Calculated properties

| Crystal | System | Functional | Peak restoring force F_max on the ejecting fragment [eV/Å] | Δz at F_max for the departing fragment [Å] |
|---|---|---|---|---|
| rearranged form of bare monoclinic HfO2(001), then modified (added HCl: 2.8 per nm²) | recoil ejection of HfCl from the surface, 17.85 eV kick of the HfCl group as a whole away from the surface along its normal, attached through 5 Hf-O bonds, Hf 2.05 Å below the topmost atom, 1.06 nm² cell at 0 K, one trajectory, fragment = kicked atoms with any co-departing ligands, minus dropped ones | r2SCAN molecular dynamics | 5.44 | 2.75 |